DFT results

When Ni4Lu3YSb4 in P-43m, #215 is calculated with DFT (LDA), the ΔH_mix relative to LuNiSb (F-43m) and YNiSb (F-43m) is 2.131 meV atom⁻¹.